DFT results

crystal  case  method  remark  result
gas-phase dissociative electron attachment e⁻ + SnCl2(py) → SnCl(py)⁻ + Cl  py: pyridine  B2GP-PLYP-D3(BJ)//ωB97X-D3(BJ)  not checked against measurements; a ground state's spin is unsure  thermochemical onset at 0 K 3.33 eV
bare C54-phase TiSi₂(001)  reaction MoCp2H2 → C10H11Mo* + H* (by C-H scission, with further changes of bonds; MoCp2H2 = bis(cyclopentadienyl)dihydridomolybdenum), cell footprint 1.57 nm²  r²SCAN+rVV10  this method missed its lab check on barriers; a higher saddle may lie on the way; the slab has a lower form  transition-state energy relative to the separated reactants -1.78 eV